Task: estimate the r2SCAN+rVV10 result for C7H4N3OTl [P-1].
Answer: effective mass mn* for electrons 13° away from [1−11] 1.8 m_e, electron effective mass me* at 34° from a 2.5 m_e and effective mass mn* for electrons 28° away from [1−1−1] 5.8 m_e

Task: estimate the r2SCAN+rVV10 result for PuSrNa2Se4 [P2/m].
Answer: conduction-band effective mass along b 2.4 m_e and electron effective mass me* along the c direction 2.6 m_e

Q: What does r2SCAN meta-GGA give for AlAgK2H6 [I4/mmm]?
A: The mn* parallel to the (001) plane is 1.1 m_e and the electron effective mass me* along the c direction is 1.3 m_e.

Task: estimate the r2SCAN+rVV10 result for C13H11BrN2O [P-1].
Answer: effective mass mn* for electrons 20° away from [110] 6.8 m_e, electron effective mass me* at 19° from a 13 m_e and effective mass mn* for electrons 9° away from [011] 33 m_e

Q: What does r2SCAN meta-GGA give for Mo2AmTlO8 [P4/nnc]?
A: The mn* parallel to the (001) plane is 3.1 m_e and the electron effective mass me* along the c direction is 2.1 m_e.

Task: estimate the r2SCAN+rVV10 result for Tl3Ca2US6 [C2/m].
Answer: electron effective mass me* along the a direction 2.1 m_e and conduction-band effective mass along b 8.9 m_e

Task: estimate the r2SCAN+rVV10 result for GaLaTe2 [R-3m].
Answer: mn* parallel to the (001) plane 0.44 m_e and electron effective mass me* along the c direction 0.87 m_e

Task: estimate the r2SCAN+rVV10 result for In2SiF8 [C2/m].
Answer: electron effective mass me* along the a direction 0.37 m_e and conduction-band effective mass along b 0.71 m_e

Task: estimate the r2SCAN meta-GGA result for SrB4S7 [Pmn21].
Answer: electron effective mass me* along the a direction 0.32 m_e, electron effective mass me* along the c direction 0.91 m_e and conduction-band effective mass along b 6.6 m_e

Task: estimate the r2SCAN meta-GGA result for K2TiSi6O15 [P-1].
Answer: electron effective mass me* at 7° from a 20 m_e

Q: What does r2SCAN+rVV10 give for IrMn2S6 [P-1]?
A: The electron effective mass me* at 6° from a is 1.0 m_e and the effective mass mn* for electrons 6° away from [111] is 1.8 m_e.

Q: What does r2SCAN meta-GGA give for CdBi2O4 [I41/amd]?
A: The mn* parallel to the (001) plane is 1.8 m_e and the electron effective mass me* along the c direction is 1.2 m_e.